compound & symmetry & system & functional & result \\
\hline
CuAl$_2$O$_4$ & Fd-3m & keeping the CuGa$_2$O$_4$ lattice & PBEsol & c$_{44}$ 71.82 GPa; maximum local spin moment 0.609 Bohr magnetons; Hill-averaged Poisson ratio 0.315; longitudinal acoustic velocity (polycrystalline average) 6.993 km/s; aggregate shear-wave velocity V$_S$ 3.636 km/s; θ$_D$^el 556.6 K \\
Mg$_4$As$_2$Se & P4/mmm & - & MACE-MPA-0 (machine-learned potential) & lowest ω$_{opt}$(Γ) (< 0 if imaginary) 32.47 cm^-1 \\